| compound | symmetry | system | theory | result |
|---|---|---|---|---|
| Ti3Rh | Pm-3n | in the unit cell of Ti3Au | r2SCAN+D3(BJ)-ATM | average DOS within approximately ±0.2 eV of the Fermi level 1.429 states/eV per atom |
| Nb2W3Mo4 | P-3m1 | ε_biax = +0.5% in the (0001) plane | r2SCAN+SOC | average DOS within approximately ±0.2 eV of the Fermi level 0.433 states/eV per atom |
| V2MoRu | P4/mmm | - | vdW-DF2 | average DOS within approximately ±0.2 eV of the Fermi level 0.600 states/eV per atom; average v_F 4.055 10⁵ m/s |
| ZrCuIn2 | P4/mmm | - | DFT (r2SCAN) | average DOS within approximately ±0.2 eV of the Fermi level 0.349 states/eV per atom; average v_F 6.197 10⁵ m/s |
| Nb4V2C3 | P31m | - | SCAN | average DOS within approximately ±0.2 eV of the Fermi level 0.410 states/eV per atom |
| ScAlGa | Cmcm | - | DFT (r2SCAN) | average DOS within approximately ±0.2 eV of the Fermi level 0.484 states/eV per atom; Drude plasma energy ħω_p averaged over directions 4.309 eV; ρ × λ (directional average) 14.38 10⁻¹⁶ Ω m² |
| Ru2IrNi2Al5 | P4mm | ε = +3% along [100], all other strain components zero | DFT (PBEsol) | average DOS within approximately ±0.2 eV of the Fermi level 0.439 states/eV per atom; strain energy per atom 10.23 meV/atom; uniaxial stress (tension positive) 8.344 GPa |
| α-ThSi2-type LaGe2 | I41/amd | - | AM05 | average DOS within approximately ±0.2 eV of the Fermi level 0.377 states/eV per atom |
| Ir2CuAl | P4mm | on the lattice of Ag2CuAl | BLYP | average DOS within approximately ±0.2 eV of the Fermi level 1.047 states/eV per atom; average v_F 2.814 10⁵ m/s |
| AlB2 | P6/mmm | -0.5% uniaxial strain parallel to [0001] | rSCAN | average DOS within approximately ±0.2 eV of the Fermi level 0.114 states/eV per atom |
| InBSb2 | P-4m2 | +0.8% uniaxial strain parallel to [001] | WC | average DOS within approximately ±0.2 eV of the Fermi level 0.145 states/eV per atom |
| La3In2 | I4/mmm | - | optB88-vdW | average DOS within approximately ±0.2 eV of the Fermi level 1.341 states/eV per atom |